First-principles data

r2SCAN gives a 4H-SiC crystal grown at 2200 °C (anion share 1) with Al incorporated at 10^20.2 cm⁻³ (remark: in holes, at the solubility limit) a log₁₀(doping limit/cm⁻³) of 20.65.